Computed values

Y3C2Br [P-3m1], +0.75% biaxial strain in the (0001) plane
functional: DFT (LDA)
lattice constant a: 3.644 Å
lattice constant c: 9.744 Å
density: 5.493 g/cm³
mean distance to the nearest neighbour: 2.528 Å
shortest distance from Br to its first shell of neighbours: 3.055 Å
longest distance from Br to its first shell of neighbours: 3.055 Å

HfVO4 [P21/c], +1.6% uniaxial strain along [010]
functional: DFT-PBEsol
lattice constant a: 5.478 Å
lattice constant b: 4.767 Å
lattice constant c: 5.497 Å
density: 7.377 g/cm³
mean distance to the nearest neighbour: 1.938 Å
shortest distance from O to its first shell of neighbours: 1.903 Å

AgNi2Al [P3m1]
functional: DFT-PBE
lattice constant a: 2.744 Å
lattice constant c: 8.363 Å
density: 7.681 g/cm³
mean distance to the nearest neighbour: 2.528 Å
shortest distance from Al to its first shell of neighbours: 2.442 Å
longest distance from Al to its first shell of neighbours: 2.836 Å

WMo3Te8 [Pm], +3% biaxial strain in the (001) plane
functional: PBE+D3(BJ)
lattice constant a: 6.499 Å
lattice constant b: 3.572 Å
lattice constant c: 12.92 Å
density: 8.280 g/cm³
mean distance to the nearest neighbour: 2.733 Å
shortest distance from Mo to its first shell of neighbours: 2.692 Å

Cd2ZnSeTe2 [P3m1]
functional: DFT-PBE
lattice constant a: 4.463 Å
lattice constant c: 10.95 Å
density: 5.489 g/cm³
mean distance to the nearest neighbour: 2.666 Å

WMoO6 [P2_1/m], -1% biaxial strain in the (001) plane
functional: rVV10
lattice constant a: 3.835 Å
lattice constant b: 3.707 Å
lattice constant c: 14.43 Å
density: 6.083 g/cm³
mean distance to the nearest neighbour: 1.789 Å
shortest distance from Mo to its first shell of neighbours: 1.690 Å

HfTi3 [P4/mmm]
functional: DFT-PBE
lattice constant a: 2.998 Å
lattice constant c: 8.316 Å
density: 7.155 g/cm³
mean distance to the nearest neighbour: 2.924 Å
shortest distance from Ti to its first shell of neighbours: 2.899 Å
longest distance from Ti to its first shell of neighbours: 3.042 Å

ZrTiO4 [P2_1/m], at 5 GPa
functional: DFT-PBEsol
lattice constant a: 6.174 Å
lattice constant b: 3.631 Å
density: 5.349 g/cm³
mean distance to the nearest neighbour: 1.901 Å
shortest distance from Zr to its first shell of neighbours: 1.969 Å
change in volume: -7.457 %
experiment: ZrTiO4 (orthorhombic, Pbcn) at ambient pressure: density = 5.15 g/cm³ (theoretical density from unit cell)